At the HSE06 ΔSCF on r2SCAN+rVV10 geometries level, a surface Hf atom (bonded to 6 O, and to O of the adsorbate; 1.8 Å below the adsorbate-free surface's top heavy atom; one of 2 alike) beside the adsorbed product of the step O-H* + SiPh(OMe)3 → O-SiPh(OMe)2* + MeOH on hydroxylated monoclinic HfO2(-111), with 2.3 terminal OH and 2.3 bridging OH per nm² (coverage 0.76 per nm²) (remark: its lab check passed, but had no case like this; the product may have lower forms; less sure for a transition metal in a compound) shows a Hf 4f7/2 binding energy shift relative to the substrate peak of 0.06 eV.
According to r2SCAN ΔSCF on r2SCAN+rVV10 geometries, a Hf atom (in C8H21HfN2; bonded to H and 2 N, and to 2 O of the surface) of the adsorbed product of the step O-Hf(NEt2)3* → O-HfH(NEt2)2* + EtN=CHMe (earlier: Hf(NEt2)4 binds at O-H and loses NEt2 as HNEt2) on α-cristobalite SiO2(101) slab with single (Q3) silanols at a coverage of 4.9 nm⁻² (0.61 nm⁻² coverage) (remark: not checked against measurements; the product may have lower forms; less sure for a transition metal in a compound) has a core-level Hf 4f7/2 binding-energy shift (relative to Hf bonded to 4 N in gaseous Hf(NEt2)4) of 0.82 eV, an initial-state part of the Hf 4f7/2 shift (relative to Hf bonded to 4 N in gaseous Hf(NEt2)4) of 1.16 eV and a final-state (screening) part of the Hf 4f7/2 shift (relative to Hf bonded to 4 N in gaseous Hf(NEt2)4) of -0.34 eV.